compound, space group, system, method, remark, result
yttrium cobalt silicide (Y2Co3Si5), "C2/c, #15", -, r²SCAN, the magnetic order is undecided, net magnetic moment μ 0.1 Bohr magnetons per atom
strontium magnesium oxide (SrMg2O3), "Immm, #71", (010) facet, r²SCAN, -, E_vac − E_VBM 4.4 eV